Calculated properties

PBE predicts that Gd5Mn2O12 [C2/m] has a ΔH_f of -2.87 eV atom⁻¹.

PBE predicts that La₄O₄SeS [C2/m] has a ΔH_f of -3.12 eV atom⁻¹.

r2SCAN+U predicts that Ca₂Ni₅O₈ [Immm] has a ΔH_f of -1.46 eV atom⁻¹.

r2SCAN+rVV10 gives CsSi₂O₃N [Imma] a ΔH_f of -2.46 eV atom⁻¹.

r2SCAN gives BaLaCuS₃ [Pnma] a ΔH_f of -2.00 eV atom⁻¹.

r2SCAN gives HfNiBC [Cmcm] a ΔH_f of -0.48 eV atom⁻¹.

PBE predicts that Sr2NpPd6 [P-3m1] has a ΔH_f of -0.52 eV atom⁻¹.

r2SCAN predicts that potassium cyanide [Amm2] has a ΔH_f of -0.34 eV atom⁻¹. Experimentally, KCN (Fm-3m) has a formation enthalpy of -113 kJ/mol (298 K).

PBE predicts that K₂PtAs₂ [Cmcm] (no spin) has a ΔH_f of -0.51 eV atom⁻¹.

r2SCAN+rVV10 gives wurtzite beryllium oxide a ΔH_f of -3.02 eV atom⁻¹. Experimentally, BeO (P63mc) has a formation enthalpy of -609.6 kJ/mol (wurtzite, 298 K).

HSE06 predicts that KTl2LuF6 [Fm-3m] has a ΔH_f of -2.95 eV atom⁻¹.

r2SCAN+rVV10 gives NaTh₃PSe₅ [Pmn2₁] a ΔH_f of -1.83 eV atom⁻¹.